Simulation summary

Q: What does r2SCAN give for rhombohedral Mg2TiSiO6 [R3, rhombohedral]?
A: The electron effective mass is 2.43 electron masses.